Calculated properties

Crystal & Space group & System & Functional & Remark & Result \\
\hline
(111) surface of silicon with one H atop every top-layer Si atom & - & etch step (*Si)Ge(OH)3 → *Si(OH) + Ge(OH)2(g) (Ge(OH)2 leaving), 1.15 nm^2 surface supercell & ωB97M-V//r²SCAN+rVV10 with a CCSD(T) cluster correction & r2SCAN+rVV10 missed its lab check on desorption & E$_{rxn}$ to the isolated products 0.49 eV; energy of the desorbed gaseous product relative to its adsorbed state 0.41 eV \\
elementary step MoBr$_{2}$* → MoBr* + Br* on β-Mo$_{2}$N(001) (Mo/N termination) & - & - & optB88-vdW//rev-vdW-DF2 & this method puts whole depositions too far uphill & reaction energy at infinite separation of the adsorbed species 0.15 eV \\
NbN & Fm$\bar{3}$m, #225 & [110] tensile deformation with full transverse and shear relaxation & DFT (r2SCAN) & in r2SCAN the structure is unstable, or nearly so, even before it's strained & minimum Nb–N distance at maximum stress among atoms that are neighbors in the unstrained crystal 2.19 Å; maximum Nb–N bond length at peak stress (bonds as defined in the unstrained crystal) 2.24 Å \\
cyclo[C(C(C)(CH$_{3}$))CHCHC(CH)CHCH]* → cyclo[C(C(C)(CH$_{3}$))CHCHC(C)CHCH]* + H* on Ru(10$\bar{1}$1) & - & - & optB88-vdW//rev-vdW-DF2 & not checked against measurements & reaction energy at infinite separation of the adsorbed species -0.09 eV \\
MgO & Fm-3m & interstitial N, charge -1, no free-carrier scattering, 1e20 defects/cm³ & r²SCAN + T-matrix and Boltzmann transport & this method missed its lab check on dopants that give free carriers; the defect's scattering is probably a little low; rough, as an atom is too loosely held to be harmonic & lattice contribution to thermal conductivity at 300 K including boundary scattering with L$_{b}$ = 20 nm 15.3 W/(m·K); lattice contribution to thermal conductivity at 300 K including boundary scattering with L$_{b}$ = 100 nm 22.9 W/(m·K); lattice contribution to thermal conductivity at 300 K including boundary scattering with L$_{b}$ = 1000 nm 28.9 W/(m·K) \\
Os & P63/mmc & r2SCAN structure & r²SCAN with spin–orbit coupling & - & areal ballistic conductance for transport normal to the (0001) plane 1.37 ×10¹⁵ S/m²; areal ballistic conductance for transport normal to the (10$\bar{1}$0) plane 1.07 ×10¹⁵ S/m²; areal ballistic conductance for transport normal to the (11$\bar{2}$0) plane 1.10 ×10¹⁵ S/m²; areal ballistic conductance for transport normal to the (10$\bar{1}$1) plane 1.28 ×10¹⁵ S/m² \\
MoSi$_{2}$ & I4/mmm, #139 & C11b crystal, stretched in the [100] direction, cell otherwise free to relax & DFT (r2SCAN) & - & small-strain Young's modulus 384 GPa \\
NH$_{2}$-covered SiO$_{2}$(101) in the α-cristobalite phase with an areal density of 4.9 NH$_{2}$/nm² & - & reaction N-H* + RuO4 → N-RuO3(OH)*, in-plane cell area 1.63 nm², pressure of the gas 10 Pa & transition-state theory on rev-vdW-DF2//r²SCAN+rVV10 & this method missed its lab check on sticking probabilities; the product can fall back, so it assumes a further step that takes 1 s; the slab has a lower form; the surface is metastable, as it has a lower form & log10 of the site-normalized net reaction rate in s⁻¹ at 150 °C, with competing channels neglected -18.9; log10 of the site-normalized net reaction rate in s⁻¹ at 250 °C, with competing channels neglected -17.8; log10 of the site-normalized net reaction rate in s⁻¹ at 350 °C, with competing channels neglected -17.0; log10 of the site-normalized net reaction rate in s⁻¹ at 450 °C, with competing channels neglected -16.4 \\